According to HSE06 hybrid DFT, indium on the tin site (In_Sn) in tetragonal intermetallic PtNi5Sn2 (I4/mmm) (1 in 8) has a mean density of states in a window of roughly ±0.4 eV centred on EF of 0.475 states/eV per atom.

At the DFT (PBEsol) level, Zr2CoNiPd2Ge3 (Amm2) shows a ΔEf of -0.64 eV per atom.